Ba4Te3Se (space group Pmmm) was studied in r2SCAN+rVV10, where its elastic constant (C44) equals 12.6 GPa, its elastic constant (C55) equals 36.4 GPa and its elastic constant (C66) equals 12.6 GPa.

Within r2SCAN, La2MnRh3As4 (space group P-4m2) is found to have an elastic constant (C11) of 174 GPa, an elastic constant (C12) of 86.2 GPa, an elastic constant (C13) of 101 GPa, an elastic constant (C33) of 167 GPa, an elastic constant (C44) of 51.8 GPa and an elastic constant (C66) of 34.8 GPa.

Within r2SCAN+U, NaLiNi(PO4)F (space group P2_1/c) is found to have an elastic constant (C11) of 150 GPa, an elastic constant (C12) of 71.0 GPa, an elastic constant (C13) of 61.4 GPa, an elastic constant (C22) of 180 GPa, an elastic constant (C23) of 56.3 GPa and an elastic constant (C33) of 167 GPa.

Pr3Au3Bi4 (space group I-43d) was studied in r2SCAN+rVV10, where its elastic constant (C11) equals 126 GPa, its elastic constant (C12) equals 53.1 GPa and its elastic constant (C44) equals 41.8 GPa.